Calculated properties

1. 180° domain wall on the (100) plane of Pca2_1 Hf0.5Zr0.5O2, with the tetragonal pattern reversed and the polar layers in register, cations ordered in planes that alternate along c, at +2% biaxial strain across the polar axis: r2SCAN+rVV10 mean Hf bond length in the bulk-like region of a domain 2.164 Å, mean Zr bond length in the bulk-like region of a domain 2.180 Å, mean bond distance around Hf atoms at the domain wall 2.167 Å, mean bond distance around Zr atoms at the domain wall 2.186 Å, average Hf bond length in the activated state for wall propagation 2.154 Å, average Zr bond length in the activated state for wall propagation 2.188 Å
2. 180° domain wall on the (010) plane of Pca2_1 HfO2, tetragonal-like pattern retained with a half-cell shift of the polar layers, biaxial strain of -2% normal to the polar axis: r2SCAN+rVV10 mean Hf bond length in the bulk-like region of a domain 2.125 Å, mean bond distance around Hf atoms at the domain wall 2.158 Å, average Hf bond length in the activated state for wall propagation 2.205 Å